First-principles data

According to DFT-PBE, Al₄Cu₃Ti₇ (space group P4mm, no. 99) (-2% biaxial strain parallel to (001)) has a density of states within about 0.4 eV of the Fermi energy of 0.961 states/eV per atom, an energy relative to the unstrained structure of 5.572 meV/atom and a direction-averaged in-plane stress σ_ip (positive for tension) of -2.993 GPa.

According to DFT-PBEsol, Si6C4SnGe (space group P1) (-0.5% biaxial strain in the (001) plane) (remark: doubtful: it relaxed to a cell whose proportions differ from the given one's by over 8%) has a density of states within about 0.4 eV of the Fermi energy of 0.199 states/eV per atom, an energy relative to the unstrained structure of 0.608 meV/atom and a direction-averaged in-plane stress σ_ip (positive for tension) of -1.299 GPa.

According to DFT-r2SCAN, Ca3AsBiO7 (space group I4mm) has a density of states within about 0.4 eV of the Fermi energy of 0.109 states/eV per atom.

According to DFT-PBEsol, VTaO₄ (space group P4̄2₁m, no. 113) (spin polarization neglected) has a density of states within about 0.4 eV of the Fermi energy of 0.737 states/eV per atom and a relative energy vs. FM start of 387.3 meV per V atom.

According to DFT-r2SCAN, TiZr₄HfN₆ (space group Pm, no. 6) has a density of states within about 0.4 eV of the Fermi energy of 0.335 states/eV per atom.

According to DFT-PBE, CoWSi (space group Amm2, no. 38) has a density of states within about 0.4 eV of the Fermi energy of 0.597 states/eV per atom.

According to PBE+D3(BJ), MoTiW₂Se₈ (space group Pmm2, no. 25) has a density of states within about 0.4 eV of the Fermi energy of 0.319 states/eV per atom.

At the DFT-PBE level, Ta₅Ge₃ (space group I4/mcm, no. 140) (+1% strain along [110], no Poisson relaxation) shows a density of states within about 0.4 eV of the Fermi energy of 0.391 states/eV per atom, an energy relative to the unstrained structure of 1.798 meV/atom and a uniaxial tensile stress (negative in compression) of 3.334 GPa.

According to DFT-PBEsol, CuSe (space group Cmcm, no. 63) has a density of states within about 0.4 eV of the Fermi energy of 0.354 states/eV per atom.

At the DFT-PBE level, CoRuSi₄ (space group R3̄m, no. 166) (at a pressure of 16 GPa) shows a density of states within about 0.4 eV of the Fermi energy of 0.375 states/eV per atom.

According to rSCAN, ordered Ta₀.₅Nb₀.₅N (space group P3m1, no. 156) ([112̄0] axis strained uniaxially by +2%) has a density of states within about 0.4 eV of the Fermi energy of 0.172 states/eV per atom, an energy relative to the unstrained structure of 6.829 meV/atom and a uniaxial tensile stress (negative in compression) of 10.47 GPa.

At the BLYP level, NiCoVSi₃ (space group R3m, no. 160) ([0001] axis strained uniaxially by +2.4%) shows a density of states within about 0.4 eV of the Fermi energy of 0.560 states/eV per atom.

At the DFT (LDA) level, WZrS2Te2 (space group Pm) shows a density of states within about 0.4 eV of the Fermi energy of 0.332 states/eV per atom.

At the r²SCAN+D3(BJ) level, ReTi₃S₈ (space group Pmm2, no. 25) (lattice fixed to that of Mo₃ReS₈) shows a density of states within about 0.4 eV of the Fermi energy of 0.254 states/eV per atom.

At the DFT-r2SCAN level, Ta₂ZrC₃ (space group P3̄m1, no. 164) shows a density of states within about 0.4 eV of the Fermi energy of 0.275 states/eV per atom.

According to DFT (LDA), CoNi3Si8 (space group R-3m) has a density of states within about 0.4 eV of the Fermi energy of 0.205 states/eV per atom.